First-principles data

At the hybrid DFT (HSE06) level, Li on Al's site in YAl3N4 (space group Cm) (an ordered alloy, on the 2a site with 4 N neighbours at a mean 1.95 Å) (remark: this charge state isn't settled) shows a shortest Li–N bond length, q = +2 of 1.95 angstrom, a magnitude of the Li displacement from its lattice site for defect charge +2 of 0.77 angstrom, a shortest Li–N bond length, q = +1 of 2.01 angstrom, a magnitude of the Li displacement from its lattice site for defect charge +1 of 0.55 angstrom, a shortest Li–N bond length, q = 0 of 1.95 angstrom and a magnitude of the Li displacement from its lattice site for defect charge 0 of 0.47 angstrom.